optPBE-vdW predicts that ordered Mo₀.₅W₀.₅Pt₃Cu₂ (I4/mmm, tetragonal) has a density of states within about 0.4 eV of the Fermi level of 0.674 states/eV per atom and an energy of mixing from MoPt3Cu2 and WPt3Cu2 in the P4/mmm structure of -1.879 meV/atom.
HSE06 predicts that a (110) slab of AsCCr₃ (Cmcm, orthorhombic) (5.6 Å film) (remark: not the ground state) has a magnetic moment of 1.80 μB/atom.